r2SCAN+rVV10 gives a surface Ga atom (bonded to 3 As, and to Si of the adsorbate; 0.2 Å below the adsorbate-free surface's top heavy atom) beside the adsorbed product of the step Si2Cl6 → SiCl3* + SiCl3* (SiCl3 = trichlorosilyl) on bare GaAs(110) (coverage 0.74 per nm²) (remark: the product may have lower forms) a smallest bond length d(Ga–As) of 2.44 Å, a maximum bond distance r_max(Ga–As) of 2.58 Å and a substrate–adsorbate bond distance d(Ga–Si) of 2.43 Å.